First-principles data

Task: estimate the HSE06 ΔSCF on r2SCAN+rVV10 geometries result for a C atom (in C8H11O2Si; bonded to H and 2 C; one of 5 alike) of reacted SiPh(OMe)3 (split into C8H11O2Si (on O) and CH3O (on Si)) on dehydrated a-SiO2 (strained, exposed Si sites, 1.4 free OH nm⁻²) (coverage = 0.69/nm2) (remark: not checked against measurements; one small patch, and a learned potential made the glass; the surface is metastable, as it has a lower form; other products may be lower).
Answer: core-level C 1s binding-energy shift (relative to C bonded to H and 2 C in gaseous SiPh(OMe)3, a mean over 5 such atoms) -0.61 eV